First-principles data

DFT (r2SCAN) gives the Ca-Mg-Cu compound CaMg2Cu4 (I4/mmm) a magnitude of C_Q(Mg) of 0.324 MHz, a highest NQR transition frequency for Mg of 0.097 MHz, an EFG tensor eigenvalue V_zz for Cu of -2.03 ×10²¹ V/m², an EFG asymmetry parameter η at the Cu site of 0.50, a magnitude of C_Q(Cu) of 10.8 MHz and a highest NQR transition frequency for Cu of 5.62 MHz. r2SCAN+rVV10 gives NaGaP2Se6 (P-31c) a magnitude of C_Q(Ga) of 5.11 MHz, a highest NQR transition frequency for Ga of 2.55 MHz, an EFG tensor eigenvalue V_zz for P of 0.035 ×10²¹ V/m², an EFG asymmetry parameter η at the P site of 0.00, an EFG tensor eigenvalue V_zz for Se of 45.2 ×10²¹ V/m² and an EFG asymmetry parameter η at the Se site of 0.57. DFT (r2SCAN) predicts that the Ba-Pd-Zn compound Ba4PdZn (C2/c) has a magnitude of C_Q(Zn) of 5.97 MHz and a highest NQR transition frequency for Zn of 1.66 MHz. DFT (r2SCAN) predicts that MnCoAs2 (Pnnm) has a magnitude of C_Q(Co) of 23.5 MHz, a highest NQR transition frequency for Co of 4.94 MHz, an EFG tensor eigenvalue V_zz for As of 5.91 ×10²¹ V/m², an EFG asymmetry parameter η at the As site of 0.01, a magnitude of C_Q(As) of 44.4 MHz and a highest NQR transition frequency for As of 22.2 MHz. DFT (r2SCAN) predicts that sodium manganese oxide (NaMnO4) (P21/c) has a magnitude of C_Q(Mn) of 5.24 MHz and a highest NQR transition frequency for Mn of 1.50 MHz. r2SCAN+rVV10 predicts that cesium thallium indium bromide (Cs2Tl3InBr6) (C2/m) has a magnitude of C_Q(In) of 39.4 MHz and a highest NQR transition frequency for In of 6.55 MHz. r2SCAN+U gives zinc chromium vanadium oxide (Zn2CrV3O8) (R-3) a magnitude of C_Q(Cr) of 0.342 MHz, a highest NQR transition frequency for Cr of 0.171 MHz, an EFG tensor eigenvalue V_zz for V of -7.53 ×10²¹ V/m², an EFG asymmetry parameter η at the V site of 0.35, a magnitude of C_Q(V) of 9.47 MHz and a highest NQR transition frequency for V of 2.00 MHz. r2SCAN+U gives cesium rubidium vanadium fluoride (CsRb2V3F12) (P-1) a magnitude of C_Q(Rb) of 8.48 MHz and a highest NQR transition frequency for Rb of 4.30 MHz. r2SCAN+U predicts that NiO6RuTe (P-31c) has a magnitude of C_Q(Ru) of 36.1 MHz, a highest NQR transition frequency for Ru of 10.8 MHz, an EFG tensor eigenvalue V_zz for Te of 4.57 ×10²¹ V/m², an EFG asymmetry parameter η at the Te site of 0.00, an EFG tensor eigenvalue V_zz for O of -11.3 ×10²¹ V/m² and an EFG asymmetry parameter η at the O site of 0.64. DFT (r2SCAN) gives calcium magnesium iridium silicide (Ca2MgIr3Si4) (P-4m2) a magnitude of C_Q(Mg) of 5.34 MHz and a highest NQR transition frequency for Mg of 1.60 MHz. DFT (r2SCAN) predicts that the Zr-Ti-Ir compound Zr2TiIr3 (Immm) has a magnitude of C_Q(Ti) of 11.7 MHz and a highest NQR transition frequency for Ti of 2.29 MHz. DFT (r2SCAN) gives the Ba-In-Sn compound Ba2In2Sn3 (C2/m) a magnitude of C_Q(In) of 123 MHz and a highest NQR transition frequency for In of 20.3 MHz. DFT (r2SCAN) gives La2Au6Al3 (R-3c) a magnitude of C_Q(Al) of 4.16 MHz and a highest NQR transition frequency for Al of 1.20 MHz. DFT (r2SCAN) predicts that the Zr-Co-Zn compound ZrCoZn4 (Pmma) has a magnitude of C_Q(Co) of 46.6 MHz and a highest NQR transition frequency for Co of 9.99 MHz. DFT (r2SCAN) predicts that Al2Ge2PSr2 (C2/m) has a magnitude of C_Q(Al) of 1.58 MHz, a highest NQR transition frequency for Al of 0.427 MHz, an EFG tensor eigenvalue V_zz for Ge of 7.99 ×10²¹ V/m², an EFG asymmetry parameter η at the Ge site of 0.11, a magnitude of C_Q(Ge) of 37.9 MHz and a highest NQR transition frequency for Ge of 6.31 MHz. DFT (r2SCAN) gives the Ba-Mg-Ga compound Ba2MgGa7 (P-4m2) a magnitude of C_Q(Mg) of 6.73 MHz and a highest NQR transition frequency for Mg of 2.02 MHz. DFT (r2SCAN) gives ordered Hf0.5Zr1.5Ge (Fmm2) a magnitude of C_Q(Ge) of 63.3 MHz and a highest NQR transition frequency for Ge of 10.6 MHz. r2SCAN+rVV10 gives Na2MnTe2 (Ibam) a magnitude of C_Q(Mn) of 6.11 MHz, a highest NQR transition frequency for Mn of 1.73 MHz, an EFG tensor eigenvalue V_zz for Te of -11.7 ×10²¹ V/m² and an EFG asymmetry parameter η at the Te site of 0.51. r2SCAN+rVV10 predicts that C8H15ClN2O (P-1) has a magnitude of C_Q(Cl) of 1.09 MHz and a highest NQR transition frequency for Cl of 0.599 MHz. DFT (r2SCAN) predicts that the Ba-Ni-Pd-Ga compound BaNiPdGa (R3m) has a magnitude of C_Q(Ni) of 14.4 MHz, a highest NQR transition frequency for Ni of 7.18 MHz, an EFG tensor eigenvalue V_zz for Pd of 10.9 ×10²¹ V/m², an EFG asymmetry parameter η at the Pd site of 0.00, a magnitude of C_Q(Pd) of 174 MHz and a highest NQR transition frequency for Pd of 52.2 MHz. DFT (r2SCAN) predicts that V2FeNiIr2Al2 (P-4m2) has a magnitude of C_Q(Al) of 1.72 MHz and a highest NQR transition frequency for Al of 0.499 MHz. DFT (r2SCAN) predicts that calcium iridium gallium germanide (Ca2Ir4GaGe3) (P-4m2) has a magnitude of C_Q(Ga) of 9.50 MHz and a highest NQR transition frequency for Ga of 4.75 MHz. r2SCAN+rVV10 predicts that F2KO2 (C2/m) has a magnitude of C_Q(O) of 8.54 MHz, a highest NQR transition frequency for O of 2.43 MHz, an EFG tensor eigenvalue V_zz for F of 11.6 ×10²¹ V/m² and an EFG asymmetry parameter η at the F site of 0.08. DFT (r2SCAN) gives Li2CuBr2Cl (Cmc21) a magnitude of C_Q(Cu) of 4.21 MHz, a highest NQR transition frequency for Cu of 2.15 MHz, an EFG tensor eigenvalue V_zz for Br of 8.78 ×10²¹ V/m², an EFG asymmetry parameter η at the Br site of 0.04, a magnitude of C_Q(Br) of 65.6 MHz and a highest NQR transition frequency for Br of 32.8 MHz.